{"compound": "orthorhombic Ca1 In4 Rh1", "space_group": "Pmma", "system": "(100) surface plane, In termination above In and CaRhIn and, on the other side, In termination above CaRhIn", "method": "r2SCAN meta-GGA", "mean surface energy [J/m²]": 1.03, "mean tensile surface stress averaged over directions [N/m]": 0.4}
{"compound": "Cu2HgSnTe3S", "space_group": "Cm", "system": "(11-1) surface, ending in half a plane of Hg over S and, on the other side, ending in half a plane of Hg over Te", "method": "r2SCAN+rVV10", "mean surface energy [J/m²]": 0.49, "mean tensile surface stress averaged over directions [N/m]": -0.2}
{"compound": "Cu2InGaTe2Se2", "space_group": "C2", "system": "(110) surface, ending in Te over Ga and, on the other side, ending in Cu over Se", "method": "r2SCAN+rVV10", "mean surface energy [J/m²]": 0.53, "mean tensile surface stress averaged over directions [N/m]": 0.1}
{"compound": "cubic Ir1 Ni7", "space_group": "Fm-3m", "system": "(110) surface plane, 2 Ni (out of Ni3Ir) termination above 4 Ni and, on the other side, NiIr (out of Ni3Ir) termination above 4 Ni", "method": "r2SCAN meta-GGA", "mean surface energy [J/m²]": 2.50, "mean tensile surface stress averaged over directions [N/m]": 2.2}
{"compound": "monoclinic P2 S1 Se3 Y6", "space_group": "C2/m", "system": "(100) surface plane, YPSe termination above Y and, on the other side, Y termination above SeS", "method": "r2SCAN meta-GGA", "mean surface energy [J/m²]": 0.69, "mean tensile surface stress averaged over directions [N/m]": 1.5}
{"compound": "orthorhombic Ca2 Si1 Zn3", "space_group": "Fmmm", "system": "(001) surface plane, 2 Ca termination above 2 Zn and, on the other side, 2 Zn termination above ZnSi", "method": "r2SCAN meta-GGA", "mean surface energy [J/m²]": 1.19, "mean tensile surface stress averaged over directions [N/m]": 0.3}
{"compound": "La3InC", "space_group": "Pm-3m", "system": "(111) surface, ending in La3In over C and, on the other side, ending in C over La3In", "method": "r2SCAN meta-GGA", "mean surface energy [J/m²]": 0.93, "mean tensile surface stress averaged over directions [N/m]": 1.0}
{"compound": "Y11In6Ge4", "space_group": "I4/mmm", "system": "(001) surface, ending in Ge over YIn4 and, on the other side, ending in 4 Y over Y4In4Ge4", "method": "r2SCAN meta-GGA", "mean surface energy [J/m²]": 1.18, "mean tensile surface stress averaged over directions [N/m]": 1.2}
{"compound": "hexagonal S8 Ta5", "space_group": "P6_3/mmc", "system": "(0001) surface plane, Ta termination above 4 S and, on the other side, 4 S termination above 4 Ta", "method": "r2SCAN meta-GGA", "mean surface energy [J/m²]": 1.07, "mean tensile surface stress averaged over directions [N/m]": -0.4}
{"compound": "tetragonal As4 Be1 Ge2 Zn1", "space_group": "I-4", "system": "(110) surface plane, BeGeAs2 termination above As and, on the other side, As termination above ZnGe", "method": "r2SCAN meta-GGA", "mean surface energy [J/m²]": 0.80, "empty surface states below conduction bottom [eV]": 0.49, "mean tensile surface stress averaged over directions [N/m]": 0.7}
{"compound": "monoclinic Cu2 In2 Mg1 S5", "space_group": "Cm", "system": "(20-1) surface plane, half a layer of Cu termination above S and In and, on the other side, half a layer of Cu termination above S", "method": "r2SCAN meta-GGA", "mean surface energy [J/m²]": 0.65, "mean tensile surface stress averaged over directions [N/m]": 0.3}
{"compound": "tetragonal Mg4 Pd1 Rh1", "space_group": "P4/mmm", "system": "(001) surface plane, Mg termination above Rh and, on the other side, Mg termination above Pd", "method": "r2SCAN meta-GGA", "mean surface energy [J/m²]": 0.60, "mean tensile surface stress averaged over directions [N/m]": 0.7}